1. Y3Ag2Si4 (#12), neutral Y monovacancy (site 1 of 2), 27-atom cell: r2SCAN average outward relaxation of the first-neighbor shell around the defect -0.049 Å, largest atomic shift in the host crystal 0.197 Å
2. WMoSe3Te (#25), As substitutional on Se (site 2 of 3), 1 in 12: r²SCAN+rVV10 theoretical largest energy gap near the Fermi level 0.640 eV, theoretical energy gap between occupied and unoccupied states 0.000 eV
3. SrSiO3 (#33): PBEsol lowest zone-center optical phonon frequency (negative if imaginary) 23.32 1/cm
4. TaNbW2C3 (#160), Si substitutional on C (site 3 of 3), 1 in 12: r2SCAN density of states N(E) averaged over approximately E_F ± 0.4 eV 0.422 states/eV per atom
5. YPd3Au4 (I4/mmm), (100) surface, 6.1 Å film: HSE12 E_vac − E_F 4.59 eV
6. CoNi4Cu5(100) (#12), 12.4 Å film: HISS (remark: doubtful: it includes the strain energy of another functional's geometry) surface energy 0.74 J/m^2
7. TiV2Mn(100) (#71), 4.4 Å film: LDA (remark: doubtful) E_vac − E_F 3.76 eV
8. YScIn2N4 (P21/m), (010) surface, 6.6 Å film: r2SCAN valence band maximum below the vacuum level 4.19 eV